Calculated properties

Q: What does r2SCAN+rVV10 give for a freestanding Hf0.5Zr0.5O2 membrane with (101) faces and 5 cation layers, derived from the centrosymmetric Pbcn polymorph (indexed on a 4.9 × 5.7 × 5.2 Å cell, Hf and Zr in alternate planes, bare) (remark: not checked against measurements; it may have no barrier to the lower form; only metastable)?
A: The average bond length d_avg of O coordinated to 2 metal atoms at the surface with lower E_vac is 2.01 Å, the mean Bader partial charge of O with cation coordination number 2 at the lower-vacuum-level termination is -1.25 e, the average bond length d_avg of O coordinated to 3 metal atoms at the surface with lower E_vac is 2.16 Å and the mean Bader partial charge of O with cation coordination number 3 at the lower-vacuum-level termination is -1.35 e.